Calculated properties

SevenNet-l3i5 (machine-learned potential) predicts that the (0001) ordered Si0.5Ge0.5 surface in R-3m (12.9 Å slab, dangling bonds saturated with H) has a surface energy relative to the bulk and H2 molecules of 0.256 J/m².
revPBE gives the (11-20) surface of hexagonal-diamond Ge in P63/mmc (16.2 Å film, hydrogen-capped) a surface energy relative to the bulk and H2 molecules of 0.385 J/m².
SevenNet-0 (machine-learned potential) gives the (10-10) 4H-SiC surface (5.3 Å slab, dangling bonds saturated with H) a surface energy relative to the bulk and H2 molecules of -0.088 J/m².